First-principles data

Within DFT (PBEsol), the band of the O-H stretch of weakly hydrogen-bonded OH bonded to Si (one mode per cell) at the reacting site after the step O-H* + SiH2I2 → O-SiH2I* + HI on α-cristobalite SiO2(101) slab bearing 4.9 single silanols (≡Si-OH) per square nanometer of surface (1.6 nm² cell) (remark: not checked against measurements; the product may have lower forms) is found to have a surface-normal component of the infrared intensity per cell of 180 km/mol.